Calculated properties

Within PBE0-D3(BJ)//ωB97X-D3(BJ), the gas-phase dissociative ionization e⁻ + NiCl2(cod) → NiCl2⁺ + cod + 2 e⁻ (cod: 1,5-cyclooctadiene) (remark: not checked against measurements; a ground state's spin is unsure) is found to have an E_th (thermochemical, 0 K) of 12.52 eV.